First-principles data

With PBEsol on HSE06 geometries, we obtain for the nitrogen-zinc pair (N_O–Zn_Al) in α-alumina (charge +1, spin 1/2, about C1 symmetry, nucleus: O with 3 Al at 1.83 to 1.94 Å and 1 Zn at 2.01 Å, 2.99 Å from the atom with the most spin) (remark: this charge is never the stable one) an isotropic ¹⁷O hyperfine coupling a of -9.07 MHz, an axial ¹⁷O hyperfine coupling b (A∥ = a + 2b) of -6.21 MHz, a quadrupole coupling eQVzz/h of ¹⁷O of 1.85 MHz and a net spin on the atom (in its Voronoi cell) of 0.036 electrons. Calculations on the reaction Si-CH3 + CH3OH → Si-OCH3 + CH4 of one molecule with one Si-CH3 bond in organosilica glass (SiCOH) with Si:CH3 = 3:1 (model composition Si30C10O55H30) (attack on Si bonded to 3 O and 1 C, cleaving one 1.83 Å bond to C that carries 3 H and 1 Si, at 110°, 111° and 112° to that bond, site chosen for low product energy) with r²SCAN+rVV10 (remark: barely checked against measurements; the glass is a bond-switching model; probably about 0.2 eV too low, to judge by coupled cluster on molecules) yield a transition-state energy (relative to the free gas and the empty glass) of 1.81 eV and an activation barrier (from the molecule's lowest state beside the bond) of 2.25 eV. With HSE06 on r²SCAN geometries, we obtain for interstitial B at the core of the pure-edge Lomer dislocation with C core atoms in cubic SiC (silicon carbide) (F-43m) (Burgers vector 1/2⟨110⟩, line along ⟨110⟩, glide plane (001), core structure: 5/7 ring, one defect per 12.3 Å of line) (remark: the same calculation in r2SCAN missed its lab check in Si; the crystal between the cell's cores is strongly sheared) a binding energy to the dislocation (positive if they attract, Fermi level 0.34 eV above the valence band) of 1.46 eV and a binding energy to the dislocation (positive if they attract, Fermi level 2.18 eV above the valence band) of 3.75 eV. With HSE06 (relaxed in HSE06) + transition-state theory with r²SCAN prefactors, we obtain for hydrogen interstitial in low-density a-InGaZnO4 with a density of 5.53 g cm⁻³ (168-atom model no. 6) (remark: a learned potential made the glass; the activation energy is too high, to judge by measurements) a log10 of the defect's diffusivity in cm²/s (at 100 °C, Fermi level at the conduction band minimum, with trapping at charge -1) of -19.4, a log10 of the defect's diffusivity in cm²/s (at 200 °C, Fermi level at the conduction band minimum, with trapping at charge -1) of -15.9 and a log10 of the defect's diffusivity in cm²/s (at 400 °C, Fermi level at the conduction band minimum, with trapping at charge -1) of -12.0. With harmonic transition-state theory on RPBE//rev-vdW-DF2, we obtain for the reaction TiF4* + Al* → TiF3* + AlF* on Al-terminated Al3Ti(110) precovered with 17.1 Al per nm² (1.4 nm² cell) (remark: the surface itself rearranges; the layer rearranges into a higher form than its reference, and a lower one may exist; a structure isn't fully relaxed; the barrier may be too low, as DFT didn't follow the whole path; DFT didn't follow the whole path; may be too fast, as any rise to the separated fragments isn't counted) a log10 of the forward rate constant in s⁻¹ (200 °C, per site at unit coverages) of 13.0, a log10 of the forward rate constant in s⁻¹ (300 °C, per site at unit coverages) of 13.1 and a log10 of the forward rate constant in s⁻¹ (400 °C, per site at unit coverages) of 13.1. Calculations on tetragonal (P42/nmc) Hf0.5Zr0.5O2 with Ba on 3.12% of the cation sites and compensating vacancies on 1.56% of the O sites (clamped to the polar phase's (001) plane at +1% biaxial strain, in its own lowest orientation, one quasi-random Zr16Hf15BaO63 cell) with DFT (PBEsol) (remark: the same calculation in r2SCAN+rVV10 missed its lab check; the tetragonal cell is distorted, and is tetragonal only on average) yield an energy relative to the polar Pca21 film of 54.4 meV per formula unit. With hybrid DFT (HSE06), we obtain for an interstitial titanium atom in Ge (germanium) (at the measured lattice, charge +1, spin 3/2, about Td symmetry, nucleus: Ge with 4 Ge at 2.45 Å, 8.49 Å from the atom with the most spin, mean of 12 alike) (remark: the isotropic part lacks core polarization) a principal ⁷³Ge hyperfine value (smallest in size) of -0.49 MHz, a principal ⁷³Ge hyperfine value (middle in size) of -0.51 MHz and a principal ⁷³Ge hyperfine value (largest in size) of -0.52 MHz. Calculations on an O atom (bonded to 2 In and 2 Zn at 2.01 to 2.42 Å) in amorphous indium-zinc oxide (2:1 In:Zn) (non-defective cell, melt-quench realization 8) with LAK on r²SCAN geometries (remark: such values missed their lab check; a learned potential made the glass) yield a quadrupole coupling C_Q of ¹⁷O of -2.38 MHz. Calculations on the gas-phase ion-pair formation e⁻ + La(SiMe3)Cl2 → La(SiMe3)Cl⁺ (rearranged) + Cl⁻ + e⁻ with CCSD(T)//ωB97X-D3(BJ) (remark: not checked against measurements) yield a thermochemical threshold energy at 0 K of 7.09 eV. With optB88-vdW//rev-vdW-DF2, we obtain for the reaction MoH2Cp2* → MoHCp2* + H* on Mo(110) precovered with 4.6 H per nm² (1.75 nm² cell) (remark: the same calculation in rev-vdW-DF2 missed its lab check on clean surfaces' barriers) an energy of the transition state less that on the clean surface, both relative to the gas of 0.13 eV. Calculations on the hafnium-hydrogen pair (Hf_La–H_i) in hexagonal lanthanum oxide (O site with CN = 4, q = 0, Cs defect geometry) with HSE06 at r²SCAN's lattice yield a mean distance from H to 2 La neighbours (for the defect's H, 70-site cell, one k-point) of 2.480 Å. Calculations on gaseous SeH(SH) (name: hydrido(sulfanyl)selenium) with binary-encounter-Bethe (BEB) theory on G0W0 levels//ωB97X-D3(BJ) (remark: not checked against measurements) yield an electron-impact ionization rate coefficient (Maxwellian electrons, kT = 2 eV) of 4.1e-16 m³/s, an electron-impact ionization rate coefficient (Maxwellian electrons, kT = 3 eV) of 3e-15 m³/s, an electron-impact ionization rate coefficient (Maxwellian electrons, kT = 5 eV) of 1.7e-14 m³/s and an electron-impact ionization rate coefficient (Maxwellian electrons, kT = 10 eV) of 7.8e-14 m³/s.